r²SCAN+rVV10 predicts that the band of the umbrella of CH3 bonded to C (one mode per cell) at the reacting site after the step O-H* + Si(nPr)(OMe)3 → O-Si(nPr)(OMe)2* + MeOH on amorphous SiO2 with 4.1 OH/nm² (cell area 1.5 nm²) (remark: such values missed their lab check in r2SCAN+rVV10; one small patch, and a learned potential made the glass; the product may have lower forms) has a harmonic wavenumber of 1396 cm^-1.

r²SCAN+rVV10 predicts that the band of the rock of CH3 bonded to C (mixed with the C-C stretch of CH3 bonded to C; the 3rd highest in wavenumber of 3 such; 3 modes per cell) at the reacting site after the step AsH2C(CH3)3(g) → AsHC(CH3)3* + H* (at two bonded surface atoms (bare Al and bare As)) on clean AlAs(110) (1.4 nm² cell) (remark: the product may have lower forms) has a harmonic freq. (intensity-weighted avg.) of 952 cm^-1 and a harmonic vibrational frequency upon H-to-D isotopic substitution of 738 cm^-1.

rev-vdW-DF2 gives the band of the antisymmetric deformation of SiH3 bonded to Ge (mixed with the antisymmetric deformation of SiH3 bonded to Si; 2 modes per cell) at the reacting site after the step Si2H6(g) → SiH3* + SiH3* (at neighbouring atoms of two dimers in one row (bare Si and bare Ge)) on Si(001)-(2×1) surface terminated with hydrogen except at the reaction site (cell area 2.4 nm²) (remark: the product may have lower forms) a harmonic freq. (intensity-weighted avg.) of 901 cm^-1.

rev-vdW-DF2 predicts that the band of the bend of OH bonded to two Al and Hf (the lower in wavenumber of 2 such; 2 modes per cell) at the reacting site before the step O-H* + O-HfCl3* → (O)2HfCl2* + HCl (earlier: HfCl4 binds at O-H and loses Cl as HCl) on surface-hydroxylated α-Al2O3(0001) with bridge-bonded OH at an areal density of 15.3 nm⁻² (cell area 1.4 nm²) (remark: such values missed their lab check in r2SCAN+rVV10) has a harmonic freq. (intensity-weighted avg.) of 846 cm^-1.

rev-vdW-DF2 predicts that the band of the antisymmetric Mo-N stretch of NH2 bonded to two Mo (one mode per cell) at the reacting site after the step NH3 → NH2* + H* (NH3 dissociates at a bond to H) on bare Mo(110) surface (cell area 1.1 nm²) (remark: such values missed their lab check in r2SCAN+rVV10; the product may have lower forms) has a harmonic wavenumber of 336 cm^-1.

RPBE at r²SCAN's lattice predicts that C on N's site next to interstitial H in beta-Si3N4 (P63/m) (charge 0, Cs symmetry, local vibrational mode: the highest of 2, mainly a stretch of C-H) has a harmonic wavenumber of 2905 cm^-1.

HSE06 at r²SCAN's lattice predicts that the H–Ag complex (H_i–Ag_Zn) in wurtzite ZnO (P63mc, #186) (charge 0, Cs symmetry, local vibrational mode: the 3rd highest of 4, a bend or wag of H across its bond to O) has a harmonic wavenumber of 728 cm^-1.

r²SCAN+rVV10 predicts that a loss peak (mostly the Ge-H stretch of GeH bonded to three Ge) in the infrared difference spectrum (after less before, reacting groups only, field normal to the surface, 20 cm-1 line width) of the step SiH2Cl2(g) → SiHCl2* + H* (at two bonded surface atoms (bare Ge and bare Ge)) on Ge(110) surface with all other sites capped by H (cell area 1.4 nm²) (remark: the product may have lower forms) has a harmonic wavenumber of 2020 cm^-1.

PBEsol at r²SCAN's lattice gives interstitial N in wurtzite GaN (P63mc) (charge -1, Cs symmetry, local vibrational mode: the 2nd highest of 5, mostly of atoms other than the defect's N) a harmonic wavenumber of 892 cm^-1.

GGA-PBEsol gives the band of the bend of OH bonded to two Ta (the lower in wavenumber of 2 such; one mode per cell) on amorphous Ta2O5 with 4.7 OH per nm² (1.3 nm² cell) (remark: such values missed their lab check in r2SCAN+rVV10; one small patch, and a learned potential made the glass) a harmonic wavenumber of 777 cm^-1.

rev-vdW-DF2 gives the band of the torsion of OH bonded to Hf (one mode per cell) at the reacting site before the step O-H* + HfCl4 → O-HfCl3* + HCl on hydroxylated m-HfO2(-111) surface (OH coverage: 2.3 nm⁻² terminal, 2.3 nm⁻² bridging) (cell area 1.3 nm²) (remark: such values missed their lab check in r2SCAN+rVV10) a harmonic wavenumber of 519 cm^-1.

GGA-PBEsol predicts that the band of the bend of OH bonded to Si (2 modes per cell) at the reacting site after the step O-H* + SiMe3(NMe2) → O-SiMe3* + HNMe2 on 4H-SiC(0001):OH (1 OH per top Si) (cell area 1.0 nm²) (remark: an idealized termination; the product may have lower forms) has a harmonic freq. (intensity-weighted avg.) of 907 cm^-1.

ωB97X-D3(BJ) gives gaseous SO2⁻ (doublet, anion of: sulfur dioxide) a harmonic vibrational frequency of mode 1 of 3 (ascending order) of 472 cm^-1, a harmonic vibrational frequency of mode 2 of 3 (ascending order) of 1048 cm^-1 and a harmonic vibrational frequency of mode 3 of 3 (ascending order) of 1148 cm^-1.

r²SCAN gives interstitial H in h-BN (P63/mmc) (at the measured lattice, charge -1, C3v symmetry, local vibrational mode: the only one, mainly a stretch of B-H) a harmonic wavenumber of 2554 cm^-1, a wavenumber ν̃ in the harmonic approximation for ²H on the defect's H site of 1862 cm^-1 and a harmonic wavenumber ω for ¹⁰B labeling of a single ¹¹B site located 1.21 Å from the defect H atom of 2561 cm^-1.

rev-vdW-DF2 predicts that the band of the up-and-down vibration of H bonded to three Co (mixed with the in-plane vibration of H bonded to three Co; 16 modes per cell) on Co(0001), with a full layer of H in fcc hollows (0.8 nm² cell) (remark: such values missed their lab check in r2SCAN+rVV10) has a harmonic freq. (intensity-weighted avg.) of 1210 cm^-1.

ωB97X-D3(BJ) predicts that gaseous GeHI2⁺ (singlet, cation of: diiodogermyl radical) has a harmonic vibrational frequency of mode 1 of 6 (ascending order) of 79 cm^-1, a harmonic vibrational frequency of mode 2 of 6 (ascending order) of 270 cm^-1, a harmonic vibrational frequency of mode 3 of 6 (ascending order) of 358 cm^-1, a harmonic vibrational frequency of mode 4 of 6 (ascending order) of 424 cm^-1, a harmonic vibrational frequency of mode 5 of 6 (ascending order) of 690 cm^-1 and a harmonic vibrational frequency of mode 6 of 6 (ascending order) of 2238 cm^-1.

GGA-PBEsol predicts that the band of the P-P stretch of PH2 bonded to P (mixed with the motion of the slab's own bonds; one mode per cell) at the reacting site after the step PH3(g) + H* → PH2* + H2(g) (at a surface P atom; with one H on each dimer) on H-covered In0.5Ga0.5P(001)-2×2 (1.3 nm² cell) (remark: the product may have lower forms) has a harmonic wavenumber of 459 cm^-1.

rev-vdW-DF2 predicts that the band of the bend of GeH bonded to Ge and two Si (4 modes per cell) on Si0.5Ge0.5(100), with OH on each dimer's Si and H on its Ge, on alternate sides of the row (cell area 1.2 nm²) (remark: one random arrangement of the alloy) has a harmonic freq. (intensity-weighted avg.) of 533 cm^-1.

r²SCAN+rVV10 predicts that the band of the S-H stretch of SH2 bonded to Zn (the 6th highest in wavenumber of 6 such; one mode per cell) on zinc-blende ZnS(110), with one H2S for each top Zn, a third of them split into SH and H (1.2 nm² cell) has a harmonic wavenumber of 2093 cm^-1, an anharmonic wavenumber estimated from a Morse potential of 1879 cm^-1 and a harmonic vibrational frequency upon H-to-D isotopic substitution of 1506 cm^-1.

GGA-PBEsol gives the band of the antisymmetric N-H stretch of weakly hydrogen-bonded NH2 bonded to Al (3 modes per cell) at the reacting site after the step N-H* + HfCl4 → N-HfCl3* + HCl on AlN(10-10) fully covered with Al–NH2 and N–H groups (one adsorbate per top-layer Al or N) (cell area 0.9 nm²) (remark: the product may have lower forms) a harmonic freq. (intensity-weighted avg.) of 3451 cm^-1.

RPBE at r²SCAN's lattice gives Nb on Zr's site next to interstitial H in monoclinic ZrO2 (P21/c) (charge 0, C1 symmetry, local vibrational mode: the 2nd highest of 3) a harmonic wavenumber of 1174 cm^-1.